Calculated properties

Q: What does LAK on r²SCAN geometries give for an In atom (bonded to 5 O; 3.86 Å from the defect) at an O vacancy (charge +2; the missing O was bonded to 1 In, 1 Ga and 2 Zn; nearest metals Zn at 2.3 Å, Zn at 2.3 Å, Ga at 2.9 Å, Ga at 3.2 Å and In at 3.7 Å) in amorphous In-Ga-Zn-O (In:Ga:Zn = 4:2:3) (remark: such values missed their lab check, which had only other elements; a learned potential made the glass; includes a lasting rearrangement of the glass)?
A: The ¹¹⁵In quadrupolar coupling constant C_Q is 244 MHz.

Q: What does LAK on r²SCAN geometries give for an In atom (bonded to 5 O at 2.05 to 2.30 Å) in amorphous InGaZnO4 quenched at 3 K/ps (sample 8, generated by quenching, no defect introduced) (remark: such values missed their lab check, which had only other elements; a learned potential made the glass; the sign means little, as η is near 1)?
A: The ¹¹⁵In quadrupolar coupling constant C_Q is -299 MHz.